Computed values

DFT (r2SCAN) gives tetragonal Ti1 W1 (I4/mmm) a density of 11.92 g/cm³, a mean distance to the nearest neighbour of 2.730 Å, a lattice constant a of 4.494 Å, a lattice constant c of 12.78 Å and a mean distance from the W site to its 8 nearest neighbours of 2.737 Å. DFT (r2SCAN) gives Ti3TaO (Pm-3m) a density of 7.857 g/cm³, a mean distance to the nearest neighbour of 2.252 Å, a lattice constant a of 4.160 Å and a mean distance from the O site to its 6 nearest neighbours of 2.080 Å. DFT-PBEsol predicts that orthorhombic Al1 As1 Ga2 N2 (Imm2) has a density of 5.240 g/cm³, a mean distance to the nearest neighbour of 2.009 Å, a lattice constant a of 3.422 Å, a lattice constant b of 10.28 Å, a lattice constant c of 4.851 Å and a mean distance from the N site to its 4 nearest neighbours of 1.985 Å. DFT (r2SCAN) gives Al3InN2PAs (Pmm2) a density of 4.159 g/cm³, a mean distance to the nearest neighbour of 2.095 Å, a lattice constant a of 3.503 Å, a lattice constant b of 7.336 Å, a lattice constant c of 5.122 Å and a mean distance from In to its 2 nearest neighbours of 2.310 Å. DFT (r2SCAN) predicts that InPO2 (R-3m) has a density of 5.317 g/cm³, a mean distance to the nearest neighbour of 2.018 Å, a lattice constant a of 3.220 Å, a lattice constant c of 18.56 Å and a mean distance from the P site to its 2 nearest neighbours of 1.966 Å. DFT (r2SCAN) predicts that tetragonal Be1 Cd1 Ge2 P4 (I-4) has a density of 4.077 g/cm³, a mean distance to the nearest neighbour of 2.284 Å, a lattice constant a of 5.443 Å, a lattice constant c of 10.74 Å and a mean distance from the Ge site to its 4 nearest neighbours of 2.341 Å. DFT (r2SCAN) predicts that cubic Ag1 Cu1 Mo6 (Pm-3) has a density of 10.18 g/cm³, a mean distance to the nearest neighbour of 2.487 Å, a lattice constant a of 4.958 Å and a mean distance from the Cu site to its 12 nearest neighbours of 2.752 Å. DFT (r2SCAN) gives tetragonal Al2 Ba1 Pt1 Si1 (I4mm) a density of 6.537 g/cm³, a mean distance to the nearest neighbour of 2.693 Å, a lattice constant a of 4.375 Å, a lattice constant c of 11.00 Å and a mean distance from the Al site to its 4 nearest neighbours of 2.628 Å. DFT (r2SCAN) predicts that rhombohedral As2 Be1 Cs2 Rb2 (R-3m) has a density of 3.430 g/cm³, a mean distance to the nearest neighbour of 2.974 Å, a lattice constant a of 5.997 Å, a lattice constant c of 27.77 Å and a mean distance from As to its nearest neighbour of 2.074 Å. DFT (r2SCAN) gives rhombohedral Hg4 Mg1 Se3 Te2 (R3m) a density of 6.996 g/cm³, a mean distance to the nearest neighbour of 2.701 Å, a lattice constant a of 4.461 Å, a lattice constant c of 54.49 Å and a mean distance from the Hg site to its 4 nearest neighbours of 2.744 Å. DFT (r2SCAN) predicts that hexagonal Rb1 Si1 (P-62m) has a density of 2.027 g/cm³, a mean distance to the nearest neighbour of 2.930 Å, a lattice constant a of 9.438 Å, a lattice constant c of 7.236 Å and a mean distance from the Si site to its first shell of neighbours of 2.121 Å. DFT (r2SCAN) predicts that cubic Ag1 In1 Sc2 (Fm-3m) has a density of 6.098 g/cm³, a mean distance to the nearest neighbour of 3.024 Å, a lattice constant a of 6.983 Å and a mean distance from the Ag site to its 8 nearest neighbours of 3.024 Å. r2SCAN+rVV10 predicts that monoclinic Cl6 Pb2 V1 (C2/m) has a density of 4.925 g/cm³, a mean distance to the nearest neighbour of 2.613 Å, a lattice constant a of 14.69 Å, a lattice constant b of 3.876 Å, a lattice constant c of 8.031 Å and a β of the conventional cell of 91.47 °. DFT-PBEsol predicts that cubic Cu2 Ti1 Zn1 (Fm-3m) has a density of 7.731 g/cm³, a mean distance to the nearest neighbour of 2.559 Å, a lattice constant a of 5.911 Å and a mean distance from the Ti site to its 8 nearest neighbours of 2.559 Å. hybrid DFT (HSE06) predicts that monoclinic Sb1 Sr1 Zn1 (C2/m) has a density of 5.091 g/cm³, a mean distance to the nearest neighbour of 2.888 Å, a lattice constant a of 11.10 Å, a lattice constant b of 4.695 Å, a lattice constant c of 6.968 Å and a β of the conventional cell of 99.19 °. rVV10 gives trigonal S2 Se4 Ti3 (P3m1) a density of 4.483 g/cm³, a mean distance to the nearest neighbour of 2.518 Å, a lattice constant a of 3.526 Å, a lattice constant c of 18.01 Å and a mean distance from the Ti site to its 6 nearest neighbours of 2.537 Å. DFT (r2SCAN) gives orthorhombic La1 N1 Ni1 O1 (Pmmm) a density of 7.263 g/cm³, a mean distance to the nearest neighbour of 2.086 Å, a mean distance from O to its 2 nearest neighbours of 1.967 Å and a mean distance from N to its 2 nearest neighbours of 1.900 Å. DFT (r2SCAN) predicts that Bi3SbS4O4 (Amm2) has a density of 7.009 g/cm³, a mean distance to the nearest neighbour of 2.196 Å, a lattice constant a of 5.515 Å, a lattice constant b of 5.516 Å, a lattice constant c of 14.66 Å and a mean distance from Bi to its 4 nearest neighbours of 2.364 Å. hybrid DFT (HSE06) predicts that tetragonal Bi2 Mg1 Na2 Sr1 (P-4m2) has a density of 4.584 g/cm³, a mean distance to the nearest neighbour of 3.188 Å, a lattice constant a of 5.075 Å, a lattice constant c of 8.101 Å and a mean distance from the Na site to its 13 nearest neighbours of 3.885 Å. DFT (r2SCAN) predicts that orthorhombic C1 Si11 (Pmm2) has a density of 2.437 g/cm³, a mean distance to the nearest neighbour of 2.203 Å, a lattice constant a of 3.711 Å, a lattice constant b of 11.24 Å, a lattice constant c of 5.245 Å and a mean distance from the C site to its 4 nearest neighbours of 2.031 Å. DFT (r2SCAN) predicts that Al4Si4AsP3 (Cm) has a density of 2.570 g/cm³, a mean distance to the nearest neighbour of 2.348 Å, a lattice constant a of 20.32 Å, a lattice constant b of 3.887 Å, a lattice constant c of 6.727 Å and a β of the conventional cell of 109.3 °. DFT (r2SCAN) gives triclinic Ag1 I5 Zn2 (P1) (P = 4.5 GPa) a density of 5.942 g/cm³, a mean distance to the nearest neighbour of 2.577 Å, a shortest distance from I to its first shell of neighbours of 2.518 Å, a longest distance from I to its first shell of neighbours of 3.448 Å and a change in volume of -20.55 %. When As2 Si1 Zn1 (chalcopyrite, I-42d) is measured, the density is 4.7 g/cm³. DFT (r2SCAN) gives rhombohedral As2 Si1 Zn1 (R3m) a density of 4.638 g/cm³, a mean distance to the nearest neighbour of 2.355 Å, a lattice constant a of 3.956 Å, a lattice constant c of 19.28 Å and a mean distance from the Si site to its 4 nearest neighbours of 2.435 Å. Experimentally, Ga1 Ti2 (P63/mmc) has a = 4.51, c = 5.5 Å (Ni2In type, approximate composition, X-ray diffraction). DFT (r2SCAN) predicts that hexagonal Ga1 Ti2 (P63/mmc) has a density of 5.731 g/cm³, a mean distance to the nearest neighbour of 2.643 Å, a lattice constant a of 4.504 Å, a lattice constant c of 5.458 Å and a mean distance from the Ga site to its 11 nearest neighbours of 2.807 Å. DFT (r2SCAN) predicts that orthorhombic La1 Mg2 Pt4 Sc2 Y1 (C222) has a density of 8.924 g/cm³, a mean distance to the nearest neighbour of 2.801 Å, a lattice constant a of 5.898 Å, a lattice constant b of 12.26 Å, a lattice constant c of 5.903 Å and a mean distance from La to its 8 nearest neighbours of 3.246 Å. hybrid DFT (HSE06) gives orthorhombic Ca1 N2 Si1 (Cmce) a density of 3.180 g/cm³, a mean distance to the nearest neighbour of 1.876 Å, a lattice constant a of 5.399 Å, a lattice constant b of 10.95 Å, a lattice constant c of 6.793 Å and a mean distance from the Ca site to its 6 nearest neighbours of 2.654 Å. DFT (r2SCAN) predicts that RhNiCu2 (Fm-3m) has a density of 10.01 g/cm³, a mean distance to the nearest neighbour of 2.496 Å, a lattice constant a of 5.764 Å and a mean distance from the Cu site to its 8 nearest neighbours of 2.496 Å. DFT-PBEsol predicts that tetragonal Nb2 Ni1 Pd1 Ta2 (P4mm) has a density of 12.43 g/cm³, a mean distance to the nearest neighbour of 2.691 Å, a mean distance from Pd to its 14 nearest neighbours of 2.884 Å and a mean distance from Ni to its 14 nearest neighbours of 2.857 Å. DFT (r2SCAN) gives tetragonal Bi4 Cd1 Ge2 Zn1 (I-4) a density of 7.243 g/cm³, a mean distance to the nearest neighbour of 2.762 Å, a lattice constant a of 6.469 Å, a lattice constant c of 12.70 Å and a mean distance from the Bi site to its 4 nearest neighbours of 2.785 Å. DFT (r2SCAN) predicts that orthorhombic Ta1 Ti1 W4 (Cmm2) has a density of 16.36 g/cm³, a mean distance to the nearest neighbour of 2.738 Å, a lattice constant a of 3.183 Å, a lattice constant b of 4.524 Å, a lattice constant c of 13.59 Å and a mean distance from the Ti site to its 8 nearest neighbours of 2.789 Å. DFT (r2SCAN) predicts that hexagonal Bi1 In1 Ni1 (P63mc) has a density of 9.513 g/cm³, a mean distance to the nearest neighbour of 2.642 Å, a lattice constant a of 4.361 Å, a lattice constant c of 8.106 Å and a mean distance from the Ni site to its 7 nearest neighbours of 2.723 Å. DFT (r2SCAN) gives orthorhombic Cd1 Mg2 Se4 Zn1 (Pmm2) a density of 4.338 g/cm³, a mean distance to the nearest neighbour of 2.526 Å, a lattice constant a of 4.180 Å, a lattice constant b of 8.410 Å, a lattice constant c of 5.905 Å and a mean distance from Se to its 4 nearest neighbours of 2.566 Å.